Cr$_{3}$V$_{2}$W [Cmmm] | r2SCAN | V 3d orbital occupancy per atom 3.9 | vanadium 3d band centre (filled states only, Fermi level at zero) -1.57 eV | W 5d orbital occupancy per atom 5.0 | tungsten 5d band centre (filled states only, Fermi level at zero) -2.65 eV | Cr 3d orbital occupancy per atom 5.2 | chromium 3d band centre (filled states only, Fermi level at zero) -1.69 eV
Mn2CoGaC [P4/mmm] | r2SCAN | Ga 4p orbital occupancy per atom 2.7 | gallium 4p band centre (filled states only, Fermi level at zero) -3.59 eV | C 2p orbital occupancy per atom 3.5 | carbon 2p band centre (filled states only, Fermi level at zero) -5.32 eV
MgRhZr [Pnma] | r2SCAN | Zr 4d orbital occupancy per atom 3.2 | zirconium 4d band centre (filled states only, Fermi level at zero) -2.19 eV | Rh 4d orbital occupancy per atom 8.4 | rhodium 4d band centre (filled states only, Fermi level at zero) -2.79 eV
C$_{7}$H$_{7}$Cl$_{2}$NO$_{2}$S [P$\bar{1}$] | r2SCAN+rVV10 | N 2p orbital occupancy per atom 3.9 | DOS-weighted average of E − E$_{VBM}$ over occupied N 2p states -5.69 eV | S 3p orbital occupancy per atom 1.4 | DOS-weighted average of E − E$_{VBM}$ over occupied S 3p states -7.44 eV | Cl 3p orbital occupancy per atom 5.1 | DOS-weighted average of E − E$_{VBM}$ over occupied Cl 3p states -3.36 eV
Br$_{6}$CuK$_{2}$Mn [I4/m] | r2SCAN+U+rVV10 | Br 4p orbital occupancy per atom 5.6 | DOS-weighted average of E − E$_{VBM}$ over occupied Br 4p states -2.36 eV
gallium monosulfide (GaS) [R$\bar{3}$m] | r2SCAN+rVV10 | Ga 4s orbital occupancy per atom 1.0 | DOS-weighted average of E − E$_{VBM}$ over occupied Ga 4s states -7.01 eV | Ga 4p orbital occupancy per atom 1.8 | S 3p orbital occupancy per atom 4.5 | DOS-weighted average of E − E$_{VBM}$ over occupied S 3p states -3.50 eV
Sc$_{5}$Sn$_{6}$Y$_{5}$ [Amm2] | r2SCAN | Y 4d orbital occupancy per atom 2.1 | yttrium 4d band centre (filled states only, Fermi level at zero) -1.55 eV | Sc 3d orbital occupancy per atom 1.8 | scandium 3d band centre (filled states only, Fermi level at zero) -1.51 eV | Sn 5s orbital occupancy per atom 1.4 | tin 5s band centre (filled states only, Fermi level at zero) -7.59 eV
AgBi2NbO6 [P21/c] | r2SCAN | Ag 4d orbital occupancy per atom 9.8 | DOS-weighted average of E − E$_{VBM}$ over occupied Ag 4d states -2.33 eV | Bi 6s orbital occupancy per atom 1.7 | DOS-weighted average of E − E$_{VBM}$ over occupied Bi 6s states -8.43 eV | Bi 6p orbital occupancy per atom 1.3 | DOS-weighted average of E − E$_{VBM}$ over occupied Bi 6p states -4.15 eV
AgY$_{3}$Zn$_{3}$ [C2/m] | r2SCAN | Y 4d orbital occupancy per atom 2.3 | yttrium 4d band centre (filled states only, Fermi level at zero) -1.49 eV | Ag 4d orbital occupancy per atom 9.8 | silver 4d band centre (filled states only, Fermi level at zero) -5.24 eV | Zn 3d orbital occupancy per atom 9.9 | zinc 3d band centre (filled states only, Fermi level at zero) -7.26 eV
La3Ir2Si4 [C2/m] | r2SCAN | Si 3p orbital occupancy per atom 2.7 | silicon 3p band centre (filled states only, Fermi level at zero) -3.22 eV
YSc2GeC [P4/mmm] | r2SCAN | Y 4d orbital occupancy per atom 2.1 | Sc 3d orbital occupancy per atom 1.8 | scandium 3d band centre (filled states only, Fermi level at zero) -2.39 eV | Ge 4s orbital occupancy per atom 1.4 | germanium 4s band centre (filled states only, Fermi level at zero) -8.76 eV | Ge 4p orbital occupancy per atom 3.3
Ca2Au4ZnSn3 [P-4m2] | r2SCAN | Au 5d orbital occupancy per atom 9.7 | gold 5d band centre (filled states only, Fermi level at zero) -5.06 eV | Zn 3d orbital occupancy per atom 10 | zinc 3d band centre (filled states only, Fermi level at zero) -7.50 eV | Sn 5s orbital occupancy per atom 1.6 | tin 5s band centre (filled states only, Fermi level at zero) -7.70 eV
CsTeS2 [P2/c] | r2SCAN+rVV10 | Cs 5p orbital occupancy per atom 6.0 | DOS-weighted average of E − E$_{VBM}$ over occupied Cs 5p states -8.66 eV | Te 5s orbital occupancy per atom 1.8 | DOS-weighted average of E − E$_{VBM}$ over occupied Te 5s states -11.97 eV | Te 5p orbital occupancy per atom 3.5 | S 3p orbital occupancy per atom 4.7
EuGa$_{2}$O$_{12}$Se$_{4}$ [P2/m] | r2SCAN | Eu 5d orbital occupancy per atom 0.7 | DOS-weighted average of E − E$_{VBM}$ over occupied Eu 5d states -6.87 eV | Eu 4f orbital occupancy per atom 6.9 | DOS-weighted average of E − E$_{VBM}$ over occupied Eu 4f states -0.14 eV | Ga 4s orbital occupancy per atom 0.5 | DOS-weighted average of E − E$_{VBM}$ over occupied Ga 4s states -10.66 eV
wurtzite LiBr [P63mc] | r2SCAN | Br 4p orbital occupancy per atom 5.8 | DOS-weighted average of E − E$_{VBM}$ over occupied Br 4p states -0.94 eV
MgNaO$_{6}$WY [P2$_{1}$] | r2SCAN | Y 4d orbital occupancy per atom 1.1 | DOS-weighted average of E − E$_{VBM}$ over occupied Y 4d states -2.38 eV | W 5d orbital occupancy per atom 3.0 | DOS-weighted average of E − E$_{VBM}$ over occupied W 5d states -4.06 eV | O 2p orbital occupancy per atom 5.0 | DOS-weighted average of E − E$_{VBM}$ over occupied O 2p states -1.95 eV
C$_{14}$H$_{12}$Br$_{2}$O$_{6}$Zn [C2/c] | r2SCAN+rVV10 | Zn 3d orbital occupancy per atom 10 | DOS-weighted average of E − E$_{VBM}$ over occupied Zn 3d states -4.33 eV | H 1s orbital occupancy per atom 0.6 | DOS-weighted average of E − E$_{VBM}$ over occupied H 1s states -5.88 eV | C 2p orbital occupancy per atom 2.7 | DOS-weighted average of E − E$_{VBM}$ over occupied C 2p states -4.43 eV
KZnUN3 [P21/m] | r2SCAN | U 5f orbital occupancy per atom 2.6 | DOS-weighted average of E − E$_{VBM}$ over occupied U 5f states -1.59 eV | N 2p orbital occupancy per atom 4.0 | DOS-weighted average of E − E$_{VBM}$ over occupied N 2p states -2.19 eV
AlFe$_{6}$Zn$_{2}$ [C2/m] | r2SCAN | Fe 3d orbital occupancy per atom 6.8 | iron 3d band centre (filled states only, Fermi level at zero) -2.42 eV | Zn 3d orbital occupancy per atom 9.9 | zinc 3d band centre (filled states only, Fermi level at zero) -7.38 eV | Al 3p orbital occupancy per atom 2.9 | aluminum 3p band centre (filled states only, Fermi level at zero) -3.73 eV
pyrochlore europium hafnate | r2SCAN | O 2p orbital occupancy per atom 4.9 | DOS-weighted average of E − E$_{VBM}$ over occupied O 2p states -2.35 eV
BrO$_{3}$TiY [C2/m] | r2SCAN | Y 4d orbital occupancy per atom 1.2 | DOS-weighted average of E − E$_{VBM}$ over occupied Y 4d states -2.41 eV | Ti 3d orbital occupancy per atom 1.9 | DOS-weighted average of E − E$_{VBM}$ over occupied Ti 3d states -3.09 eV | O 2p orbital occupancy per atom 4.9 | DOS-weighted average of E − E$_{VBM}$ over occupied O 2p states -2.20 eV
La$_{12}$Pt$_{5}$Ru$_{2}$ [C2/m] | r2SCAN | Pt 5d orbital occupancy per atom 8.9 | platinum 5d band centre (filled states only, Fermi level at zero) -3.65 eV
anti-Th3P4-type Bi$_{3}$Nd$_{4}$ | r2SCAN+rVV10 | Nd 5d orbital occupancy per atom 2.2 | neodymium 5d band centre (filled states only, Fermi level at zero) -2.09 eV | Bi 6s orbital occupancy per atom 1.6 | bismuth 6s band centre (filled states only, Fermi level at zero) -11.14 eV | Bi 6p orbital occupancy per atom 3.7 | bismuth 6p band centre (filled states only, Fermi level at zero) -2.70 eV
Ti6VSn [Amm2] | r2SCAN | Sn 5p orbital occupancy per atom 3.3 | tin 5p band centre (filled states only, Fermi level at zero) -3.25 eV